DFT (r2SCAN) predicts that I1 O8 Sc2 Y1 in Cmmm has a 2p-projected electron count per O site in the occupied bands of 5.0 and a normalized first moment of the occupied O 2p projected density of states about the VBM of -2.34 eV.

r2SCAN+rVV10 gives As1 Bi1 Sb2 Y4 in P2/m a 4d-projected electron count per Y site in the occupied bands of 2.0, a 6s-projected electron count per Bi site in the occupied bands of 1.6, a Bi 6s-band center vs. E<sub>F</sub> (occupied states) of -10.89 eV, a 6p-projected electron count per Bi site in the occupied bands of 3.8, a Bi 6p-band center vs. E<sub>F</sub> (occupied states) of -2.25 eV and a 5s-projected electron count per Sb site in the occupied bands of 1.5.